DFT results

When a Zn atom (neighbours O at 1.89, 1.94, 2.07, 2.19 and 2.37 Å; nearest metal Ga at 2.92 Å; 3.93 Å from the defect) at interstitial H (charge 0; as H on metal; nearest metals Zn at 1.7 Å, Zn at 1.8 Å, Ga at 3.1 Å, Zn at 3.4 Å and Ga at 3.6 Å) in amorphous InGaZnO4 of low density (5.53 g/cm³) is calculated with LAK on r2SCAN geometries (remark: a learned potential made the glass; the structure isn't a minimum in HSE06; this form is never the stable one in HSE06), the s-projected atomic spin population (PAW sphere) is -0.003 electrons, the p-projected spin density integrated over the atomic PAW sphere is -0.001 electrons and the d-orbital spin population in the atom's PAW sphere is 0.019 electrons.